First-principles data

FeMnPBr in Pmm2 was studied in LDA (remark: doubtful: it includes the strain energy of another functional's geometry), where its heat of formation equals -0.08 eV atom⁻¹.
Within PBEsol, TaFeO4 in P21/c (remark: not the ground state) is found to have a heat of formation of -2.16 eV atom⁻¹.
Pb3Si3N8 in P-6 was studied in SevenNet-l3i5 (machine-learned potential), where its heat of formation equals 0.14 eV atom⁻¹.
Zn2SeTe in P3m1 was studied in PBEsol, where its heat of formation equals -0.49 eV atom⁻¹.
In the lab, Ga2O3 (C2/m) shows a formation enthalpy of -1089.1 kJ/mol (β, monoclinic). β-Ga2O3 was studied in RPBE (remark: doubtful: it includes the strain energy of another functional's geometry), where its heat of formation equals -1.65 eV atom⁻¹.
Within PBE+D3, ZnMgCl4 in P2/m (remark: doubtful: it includes the strain energy of another functional's geometry) is found to have a heat of formation of -1.57 eV atom⁻¹.
Sn2S3Se in P21/m was studied in PBE+D3(BJ), where its heat of formation equals -0.49 eV atom⁻¹.
Within PET-OMat-S (machine-learned potential), TiTa3 in Fm-3m is found to have a heat of formation of 0.05 eV atom⁻¹.
Ga9Nb2Zr in C2/m was studied in PBEsol, where its heat of formation equals -0.44 eV atom⁻¹.
Within PBEsol, Pd5CuP2As2 in Fmm2 is found to have a heat of formation of -0.20 eV atom⁻¹.
Within r²SCAN+rVV10, Ge2SbGaTe5 in P3m1 (remark: doubtful: it includes the strain energy of another functional's geometry) is found to have a heat of formation of -0.08 eV atom⁻¹.
Within PBE+D3(BJ), Ba2CuO3 in Immm (remark: doubtful: it includes the strain energy of another functional's geometry) is found to have a heat of formation of -2.01 eV atom⁻¹.